Calculated properties

r2SCAN+rVV10 run on PdPt2S6 (space group P3m1), temperature: 300 finished: largest principal value of the lattice thermal conductivity tensor at 300 K from r²SCAN with van der Waals interactions = 115.2 W m-1 K-1, r2SCAN BTE phonon thermal conductivity κ_ph in the direction of poorest heat conduction at 300 K = 1.01 W m-1 K-1, lattice thermal conductivity anisotropy κ_max/κ_min at 300 K (dispersion-corrected r2SCAN) = 113.6, lattice contribution to the thermal conductivity at 300 K (directional average, single isotope per element, r2SCAN + BTE) = 82.90 W m-1 K-1, r2SCAN BTE 4ph share of heat-carrying phonon scattering at T = 300 K = 6 %, κ-weighted median phonon MFP (r2SCAN, BTE, 300 K) = 195.9 nm
r2SCAN+rVV10 run on trigonal Tm₂PtO₂S₂Cl₂ (space group P3̄m1), temperature: 300 finished: largest principal value of the lattice thermal conductivity tensor at 300 K from r²SCAN with van der Waals interactions = 54.4 W m-1 K-1, lattice contribution to the thermal conductivity at 300 K (directional average, single isotope per element, r2SCAN + BTE) = 37.44 W m-1 K-1, r2SCAN BTE 4ph share of heat-carrying phonon scattering at T = 300 K = 5 %, κ-weighted median phonon MFP (r2SCAN, BTE, 300 K) = 166.0 nm, r2SCAN-BTE κ_l ∥ a at 300 K = 54.40 W m-1 K-1, phonon thermal conductivity along b at 300 K from r²SCAN Boltzmann transport calculations = 54.40 W m-1 K-1
r2SCAN+D4 run on rhombohedral La₂GeI₂ (space group R3̄m), temperature: 300 finished: largest principal value of the lattice thermal conductivity tensor at 300 K from r²SCAN with van der Waals interactions = 4.6 W m-1 K-1, r2SCAN BTE phonon thermal conductivity κ_ph in the direction of poorest heat conduction at 300 K = 0.58 W m-1 K-1, lattice thermal conductivity anisotropy κ_max/κ_min at 300 K (dispersion-corrected r2SCAN) = 7.9, lattice contribution to the thermal conductivity at 300 K (directional average, single isotope per element, r2SCAN + BTE) = 3.28 W m-1 K-1, average phonon broadening relative to mode frequency at 300 K from the BTE with the r2SCAN functional = 1.3 %, κ-weighted median phonon MFP (r2SCAN, BTE, 300 K) = 38.7 nm
r2SCAN+rVV10 run on MgAl2Sb2Se4 (space group P-3m1), temperature: 300 finished: largest principal value of the lattice thermal conductivity tensor at 300 K from r²SCAN with van der Waals interactions = 11.0 W m-1 K-1, lattice contribution to the thermal conductivity at 300 K (directional average, single isotope per element, r2SCAN + BTE) = 7.89 W m-1 K-1, r2SCAN BTE 4ph share of heat-carrying phonon scattering at T = 300 K = 11 %, κ-weighted median phonon MFP (r2SCAN, BTE, 300 K) = 33.1 nm, r2SCAN-BTE κ_l ∥ a at 300 K = 10.99 W m-1 K-1, phonon thermal conductivity along b at 300 K from r²SCAN Boltzmann transport calculations = 10.99 W m-1 K-1
r2SCAN+rVV10 run on tetragonal SmOAt (space group P4/nmm), temperature: 300 finished: largest principal value of the lattice thermal conductivity tensor at 300 K from r²SCAN with van der Waals interactions = 6.8 W m-1 K-1, lattice contribution to the thermal conductivity at 300 K (directional average, single isotope per element, r2SCAN + BTE) = 4.88 W m-1 K-1, r2SCAN BTE 4ph share of heat-carrying phonon scattering at T = 300 K = 9 %, κ-weighted median phonon MFP (r2SCAN, BTE, 300 K) = 18.8 nm
r2SCAN+rVV10 run on trigonal SnSeS (space group P3̄m1), temperature: 300 finished: largest principal value of the lattice thermal conductivity tensor at 300 K from r²SCAN with van der Waals interactions = 11.5 W m-1 K-1, lattice contribution to the thermal conductivity at 300 K (directional average, single isotope per element, r2SCAN + BTE) = 8.10 W m-1 K-1, r2SCAN BTE 4ph share of heat-carrying phonon scattering at T = 300 K = 4 %, κ-weighted median phonon MFP (r2SCAN, BTE, 300 K) = 43.2 nm
r2SCAN+D4 run on hexagonal NbSeCl (space group P6₃mc), temperature: 300 finished: largest principal value of the lattice thermal conductivity tensor at 300 K from r²SCAN with van der Waals interactions = 42.0 W m-1 K-1, lattice thermal conductivity anisotropy κ_max/κ_min at 300 K (dispersion-corrected r2SCAN) = 24.9, lattice contribution to the thermal conductivity at 300 K (directional average, single isotope per element, r2SCAN + BTE) = 30.15 W m-1 K-1, mode-averaged phonon linewidth normalized by frequency at 300 K in r2SCAN with van der Waals corrections = 0.3 %, r2SCAN BTE 4ph share of heat-carrying phonon scattering at T = 300 K = 3 %, κ-weighted median phonon MFP (r2SCAN, BTE, 300 K) = 96.5 nm
r2SCAN+D4 run on rhombohedral La₂GeBr₂ (space group R3̄m), temperature: 300 finished: largest principal value of the lattice thermal conductivity tensor at 300 K from r²SCAN with van der Waals interactions = 5.8 W m-1 K-1, r2SCAN BTE phonon thermal conductivity κ_ph in the direction of poorest heat conduction at 300 K = 0.64 W m-1 K-1, lattice thermal conductivity anisotropy κ_max/κ_min at 300 K (dispersion-corrected r2SCAN) = 9.1, lattice contribution to the thermal conductivity at 300 K (directional average, single isotope per element, r2SCAN + BTE) = 4.16 W m-1 K-1, mode-averaged phonon linewidth normalized by frequency at 300 K in r2SCAN with van der Waals corrections = 1.1 %, Wigner coherence term as a fraction of the total lattice thermal conductivity at 300 K (r2SCAN, Boltzmann transport) = 2 %
r2SCAN+rVV10 run on monoclinic NbS₂Cl₂ (space group Cc), temperature: 300 finished: largest principal value of the lattice thermal conductivity tensor at 300 K from r²SCAN with van der Waals interactions = 9.2 W m-1 K-1, lattice contribution to the thermal conductivity at 300 K (directional average, single isotope per element, r2SCAN + BTE) = 5.74 W m-1 K-1, r2SCAN BTE 4ph share of heat-carrying phonon scattering at T = 300 K = 6 %, κ-weighted median phonon MFP (r2SCAN, BTE, 300 K) = 50.6 nm
r2SCAN+D4 run on tetragonal LaOI (space group P4/nmm), temperature: 300 finished: largest principal value of the lattice thermal conductivity tensor at 300 K from r²SCAN with van der Waals interactions = 8.1 W m-1 K-1, r2SCAN BTE phonon thermal conductivity κ_ph in the direction of poorest heat conduction at 300 K = 0.89 W m-1 K-1, lattice thermal conductivity anisotropy κ_max/κ_min at 300 K (dispersion-corrected r2SCAN) = 9.2, lattice contribution to the thermal conductivity at 300 K (directional average, single isotope per element, r2SCAN + BTE) = 5.72 W m-1 K-1, average phonon broadening relative to mode frequency at 300 K from the BTE with the r2SCAN functional = 1.7 %, κ-weighted median phonon MFP (r2SCAN, BTE, 300 K) = 32.0 nm
r2SCAN+rVV10 run on trigonal Pt₂ZrSe₆ (space group P3̄m1), temperature: 300 finished: largest principal value of the lattice thermal conductivity tensor at 300 K from r²SCAN with van der Waals interactions = 43.6 W m-1 K-1, lattice thermal conductivity anisotropy κ_max/κ_min at 300 K (dispersion-corrected r2SCAN) = 46.0, lattice contribution to the thermal conductivity at 300 K (directional average, single isotope per element, r2SCAN + BTE) = 30.83 W m-1 K-1, mode-averaged phonon linewidth normalized by frequency at 300 K in r2SCAN with van der Waals corrections = 1.0 %, r2SCAN BTE 4ph share of heat-carrying phonon scattering at T = 300 K = 7 %, κ-weighted median phonon MFP (r2SCAN, BTE, 300 K) = 135.0 nm
r2SCAN+rVV10 run on ZrIBr (space group P21/m), temperature: 300 finished: largest principal value of the lattice thermal conductivity tensor at 300 K from r²SCAN with van der Waals interactions = 9.0 W m-1 K-1, r2SCAN BTE phonon thermal conductivity κ_ph in the direction of poorest heat conduction at 300 K = 0.59 W m-1 K-1, lattice thermal conductivity anisotropy κ_max/κ_min at 300 K (dispersion-corrected r2SCAN) = 15.2, lattice contribution to the thermal conductivity at 300 K (directional average, single isotope per element, r2SCAN + BTE) = 5.03 W m-1 K-1, mode-averaged phonon linewidth normalized by frequency at 300 K in r2SCAN with van der Waals corrections = 1.1 %, Wigner coherence term as a fraction of the total lattice thermal conductivity at 300 K (r2SCAN, Boltzmann transport) = 1 %
r2SCAN+rVV10 run on monoclinic IrTeI (space group C2/m), temperature: 300 finished: largest principal value of the lattice thermal conductivity tensor at 300 K from r²SCAN with van der Waals interactions = 16.7 W m-1 K-1, r2SCAN BTE phonon thermal conductivity κ_ph in the direction of poorest heat conduction at 300 K = 0.81 W m-1 K-1, lattice thermal conductivity anisotropy κ_max/κ_min at 300 K (dispersion-corrected r2SCAN) = 20.6, lattice contribution to the thermal conductivity at 300 K (directional average, single isotope per element, r2SCAN + BTE) = 10.26 W m-1 K-1, mode-averaged phonon linewidth normalized by frequency at 300 K in r2SCAN with van der Waals corrections = 0.6 %, Wigner coherence term as a fraction of the total lattice thermal conductivity at 300 K (r2SCAN, Boltzmann transport) = 0.0 %
r2SCAN+rVV10 run on ZrNI (space group P21/c), temperature: 300 finished: largest principal value of the lattice thermal conductivity tensor at 300 K from r²SCAN with van der Waals interactions = 9.6 W m-1 K-1, r2SCAN BTE phonon thermal conductivity κ_ph in the direction of poorest heat conduction at 300 K = 0.56 W m-1 K-1, lattice thermal conductivity anisotropy κ_max/κ_min at 300 K (dispersion-corrected r2SCAN) = 17.1, lattice contribution to the thermal conductivity at 300 K (directional average, single isotope per element, r2SCAN + BTE) = 5.92 W m-1 K-1, mode-averaged phonon linewidth normalized by frequency at 300 K in r2SCAN with van der Waals corrections = 1.6 %, Wigner coherence term as a fraction of the total lattice thermal conductivity at 300 K (r2SCAN, Boltzmann transport) = 3 %